Calculated properties

## α-cristobalite SiO₂(101) surface with 4.9 single silanol groups per nm², band of the O-H stretch of OH bonded to Si (one mode per cell) at the reacting site after the step O-HfBr3* + H → O-HfBr2* + HBr (earlier: HfBr4 binds at O-H and loses Br as HBr), cell area 1.6 nm²
r²SCAN+rVV10 results
remark: not checked against measurements; the product may have lower forms
infrared band strength per cell for out-of-plane polarisation: 45 km/mol

## w-aluminum nitride, Mg–H defect pair (Mg_Al–Hᵢ), charge -1, spin 1/2, about Cs symmetry, nucleus: Al with 4 N at 1.87 to 1.92 Å and 1 H at 1.97 Å, 1.97 Å from the atom with the most spin, mean of 2 alike
r²SCAN on HSE06 geometries results
remark: this charge is never the stable one; the isotropic part lacks core polarization
²⁷Al isotropic hyperfine coupling constant: -10.9 MHz
²⁷Al anisotropic hyperfine constant b (A∥ = a + 2b): 1.20 MHz

## C substituting for Si at the coincidence interface of tetragonal MoSi₂(110) with bilayer graphene, one solute in every 0.71 nm², 4:13 surface cells coincident, 13.9° twist, graphene lattice strained by 2.1% and 1.8%
rev-vdW-DF2 results
remark: the same calculation in r2SCAN missed its lab check; an idealized interface, with no sites tried inside the graphene
effect of solute on work of separation, per solute atom, Rice-Wang (positive = cohesion-enhancing, negative = embrittling), MoSi₂-side fracture surface carrying the solute: 0.02 eV

## Al at the coincidence-site interface formed by joining Cu(111) to W(110), 1 solute per 1.11 nm², 10:8 surface unit cell match, twist angle 5.3°, W strain -0.3% and -2.3%
GGA-PBEsol results
remark: the same calculation in r2SCAN missed its lab check; an idealized interface, with no sites tried inside the W; the conductor would break within itself first
free-surface minus interface segregation energy per solute atom (Rice-Wang, negative = embrittling), with the solute on the W fracture surface: 0.45 eV

## rock-salt PbSe (Fm-3m), C on Pb's site
r²SCAN+rVV10 with HSE06 band edges results
remark: a lower state may be missing; this method missed its lab check on levels
zero-phonon line for hole capture in charge state +1: 0.53 eV
Franck-Condon shift dFC for capture of a hole by a center of charge +1: 0.29 eV
avg. phonon energy (h⁺ capture at q = +1): 29 meV
lower bound on the HR factor for hole capture at charge +1: 9.8
classical nonradiative hole-trapping barrier (defect charge +1 before capture): 0.05 eV

## the reaction SiCl2F2* → SiCl2F* + F* on Ru/Si-terminated CsCl-type RuSi(110) precovered with 12.3 F per nm², 0.97 nm² cell
harmonic transition-state theory on optB88-vdW//rev-vdW-DF2 results
remark: the same calculation in rev-vdW-DF2 missed its lab check on clean surfaces' barriers; the layer has a lower arrangement that the search missed; the surface itself rearranges; counts from the reactant's rearranged layer; may include a further rebuilding of the surface; only an estimate, as no saddle converged
log10 of the reactive sticking coefficient at 300 °C, neglecting site blocking by the layer: -20.5

## SiH₂Cl adsorbed on the Ni/Si-terminated (111) surface of NiSi precovered with 1.9 Me-amd per nm², 1.54 nm² cell, Me-amd: N,N'-dimethylacetamidinate
rev-vdW-DF2 results
remark: this method missed its lab check on clean surfaces; the layer rearranges into a higher form than its reference, and a lower one may exist; the search may have missed a lower arrangement of the layer
formation energy relative to SiH₄(g), HCl(g) and H₂(g): -1.76 eV

## amorphous HfO2 on amorphous In2O3, O atom (bonded to 4 In at 2.10 to 2.17 Å; 3.0 Å from the defect's centre; 2.4 Å into the amorphous In2O3 from the interface) at an O vacancy with added N (charge -1; at the interface) in a stack
HSE results
remark: one small model of the interface
net charge on O from ground-state IAO population analysis: -0.84 e